Relaxed structures from a DFT study of C on As's site next to Te on As's site in AlAs (F-43m)

They can include metastable forms, forms that only their symmetry keeps from distorting, and reference structures, such as a clean host or a free molecule. Many lattices were held, and may come from another functional. Learned potentials proposed many of the starting structures, and made any amorphous part.

A supercell with the defect (108 Al, 106 As, 1 C and 1 Te atoms), relaxed in r2SCAN:
216
Lattice="0 0 17.0359 0 17.0361 0 -17.0361 0 0" pbc="T T T"
Al -11.363 -0.002 0.002
Al -14.244 2.792 0.007
Al -8.511 2.835 -0.001
Al -11.368 5.669 0.002
Al -0.006 5.668 0.002
Al -14.202 8.527 0
Al -8.508 8.53 0.001
Al -11.363 11.367 0
Al -8.511 14.207 0.004
Al -2.571 14.468 0.229
Al -0.252 16.824 0.213
As -15.694 1.349 1.392
As -4.18 1.344 1.434
As -9.937 1.418 1.417
As -12.801 4.235 1.41
As -7.073 4.233 1.423
As -1.42 4.245 1.415
As -15.617 7.097 1.416
As -9.938 7.101 1.417
As -4.257 7.097 1.416
As -1.405 9.931 1.392
As -12.805 9.967 1.423
As -7.073 9.967 1.41
As -9.938 12.783 1.416
As -15.683 12.856 1.417
As -4.192 12.877 1.374
As -12.791 15.621 1.416
As -7.082 15.62 1.416
C -1.412 15.652 1.384
Al -0.134 14.576 2.46
Al -2.571 16.807 2.568
Al -2.967 11.263 2.714
Al -14.216 0.022 2.828
Al -17.03 2.813 2.834
Al -11.362 2.836 2.832
Al -5.627 2.789 2.822
Al -14.199 5.669 2.834
Al -8.511 5.663 2.829
Al -2.836 5.665 2.826
Al -11.367 8.531 2.831
Al -5.695 8.505 2.828
Al -0.009 8.505 2.833
Al -14.234 11.419 2.825
Al -8.516 11.363 2.831
Al -11.361 14.21 2.826
Al -5.66 14.195 2.84
Al -8.511 17.032 2.829
As -7.093 1.42 4.246
As -1.44 1.351 4.172
As -4.254 4.249 4.249
As -12.771 7.091 4.25
As -15.596 9.923 4.237
As -12.78 12.787 4.249
Te -1.4 12.836 4.2
As -15.683 15.619 4.18
As -4.193 15.663 4.159
As -12.781 1.421 4.253
As -15.619 4.253 4.252
As -9.937 4.253 4.252
As -7.103 7.09 4.256
As -1.42 7.089 4.254
As -9.938 9.942 4.253
As -4.281 9.919 4.267
As -7.099 12.785 4.251
As -9.938 15.62 4.253
Al -5.64 0.005 5.625
Al -0.001 0.025 5.636
Al -2.829 2.791 5.624
Al -14.233 14.211 5.617
Al -11.363 0 5.669
Al -14.197 2.84 5.674
Al -8.513 2.834 5.67
Al -17.034 5.665 5.675
Al -11.352 5.673 5.675
Al -5.674 5.667 5.669
Al -14.181 8.503 5.677
Al -8.521 8.517 5.673
Al -2.837 8.5 5.67
Al -11.359 11.363 5.673
Al -5.699 11.363 5.673
Al -8.516 14.205 5.673
Al -16.922 11.262 5.774
Al -2.967 14.322 5.773
As -15.62 1.418 7.089
As -9.938 1.416 7.092
As -4.253 1.416 7.085
As -1.426 4.232 7.07
As -12.776 4.258 7.097
As -7.097 4.256 7.095
As -15.618 7.095 7.095
As -9.937 7.098 7.096
As -4.259 7.094 7.096
As -12.776 9.94 7.096
As -7.101 9.937 7.099
As -1.431 9.927 7.109
As -15.596 12.799 7.113
As -9.938 12.783 7.094
As -4.281 12.769 7.116
As -12.805 15.613 7.069
As -7.073 15.626 7.069
As -1.405 15.644 7.105
Al -14.202 0 8.509
Al -8.508 -0.001 8.506
Al -2.839 0.015 8.528
Al -11.357 2.835 8.517
Al -5.674 2.834 8.511
Al -0.002 2.837 8.511
Al -14.196 5.675 8.52
Al -8.516 5.676 8.516
Al -2.835 5.662 8.507
Al -17.032 8.502 8.534
Al -11.355 8.517 8.519
Al -5.677 8.518 8.518
Al -14.181 11.359 8.533
Al -8.521 11.363 8.519
Al -2.837 11.367 8.536
Al -11.367 14.205 8.505
Al -5.695 14.208 8.531
Al -0.009 14.203 8.531
As -12.781 1.416 9.936
As -7.096 1.417 9.935
As -1.417 1.425 9.943
As -15.619 4.255 9.937
As -9.938 4.258 9.936
As -4.257 4.255 9.936
As -12.778 7.098 9.938
As -7.097 7.099 9.937
As -1.424 7.088 9.948
As -15.618 9.941 9.941
As -9.937 9.939 9.938
As -4.259 9.94 9.942
As -12.771 12.786 9.945
As -7.103 12.78 9.946
As -1.42 12.782 9.947
As -15.617 15.62 9.939
As -9.937 15.619 9.935
As -4.257 15.62 9.939
Al -5.677 0.002 11.365
Al -14.202 2.833 11.363
Al -8.518 2.837 11.357
Al -2.839 2.838 11.367
Al -11.358 5.677 11.359
Al -5.676 5.679 11.357
Al -0.002 5.662 11.374
Al -14.196 8.516 11.361
Al -8.516 8.519 11.359
Al -2.835 8.529 11.374
Al -17.034 11.361 11.371
Al -11.352 11.361 11.363
Al -5.674 11.367 11.369
Al -14.199 14.202 11.367
Al -8.511 14.207 11.373
Al -2.836 14.21 11.372
Al -11.368 17.034 11.367
Al -0.006 17.034 11.368
As -15.621 1.416 12.785
As -9.938 1.417 12.779
As -4.257 1.418 12.782
As -1.414 4.234 12.802
As -12.779 4.258 12.778
As -7.099 4.26 12.776
As -15.619 7.098 12.78
As -9.938 7.099 12.778
As -4.257 7.099 12.781
As -12.776 9.939 12.778
As -7.097 9.941 12.78
As -1.426 9.965 12.804
As -15.619 12.784 12.783
As -9.937 12.784 12.783
As -4.254 12.787 12.787
As -12.801 15.626 12.801
As -7.073 15.613 12.803
As -1.42 15.621 12.791
Al -8.511 0.001 14.201
Al -2.844 0.006 14.223
Al -11.363 2.834 14.202
Al -5.679 2.839 14.197
Al -0.008 2.795 14.241
Al -14.201 5.673 14.203
Al -8.518 5.679 14.199
Al -2.839 5.669 14.198
Al -11.357 8.519 14.201
Al -5.674 8.525 14.202
Al -0.002 8.525 14.199
Al -14.197 11.362 14.196
Al -8.513 11.366 14.202
Al -2.829 11.412 14.245
Al -17.03 14.202 14.223
Al -11.362 14.204 14.2
Al -5.627 14.213 14.247
Al -14.244 17.029 14.244
As -12.786 1.416 15.62
As -7.091 1.417 15.619
As -15.621 4.251 15.62
As -9.938 4.257 15.619
As -4.257 4.254 15.618
As -12.781 7.1 15.62
As -7.096 7.101 15.619
As -1.417 7.092 15.611
As -15.62 9.947 15.618
As -9.938 9.944 15.62
As -4.253 9.951 15.62
As -12.781 12.783 15.615
As -7.093 12.79 15.616
As -9.937 15.62 15.618
As -1.408 1.36 15.676
As -1.44 12.864 15.685
As -15.694 15.644 15.687
As -4.18 15.602 15.692
Al -5.645 0.005 17.03
Al -2.844 2.813 17.03
Al -5.677 5.671 17.034
Al -2.839 8.508 17.021
Al -5.64 11.411 17.031
Al -0.001 11.4 17.011
Al -14.216 14.208 17.014
